Computed values

According to r2SCAN+rVV10, single Mg atom on freestanding GaS monolayer with one S vacancy in the top S layer (where it lands from below) (remark: this method missed its lab check) has a height above the sheet's mid-plane of -4.05 Å. According to r2SCAN+rVV10, K adatom on free-standing O-doped 1H-MoSe₂ monolayer (one upper-face Se replaced by O) (at the transition state for passing through) has a height above the sheet's mid-plane of -0.47 Å, a Bader charge of K of 0.65 e, a Hirshfeld moment of K of 0.03 μB, a net spin moment of 1 μB, a shortest K-O distance of 2.31 Å and a shortest K-Mo distance of 2.42 Å. According to r2SCAN+rVV10, one Xe atom on free-standing monolayer h-BN with a ten-atom hole (two fused rings) whose 8 rim atoms each carry one H (the relaxed defect's two sides differ, and one is called the upper, in its physisorption well on the upper side) has a height above the sheet's mid-plane of 2.59 Å, a lateral distance from the defect's centre of 0.41 Å, a Bader charge of Xe of 0.01 e, a shortest distance from the guest Xe to the sheet's H of 3.41 Å, a shortest distance from the guest Xe to the sheet's N of 3.94 Å and a largest displacement of an atom of the sheet of 0.20 Å. At the rev-vdW-DF2 level, one Ti atom on a substrate-free 1H-TaS₂ single layer with an isolated S vacancy in the upper atomic plane of S (at the transition state for passing through) shows a height above the sheet's mid-plane of -0.74 Å, a Bader charge of Ti of 1.49 e, a Hirshfeld moment of Ti of 0.00 μB, a net spin moment of 0 μB, a shortest Ti-S distance of 2.27 Å and a shortest Ti-Ta distance of 2.91 Å.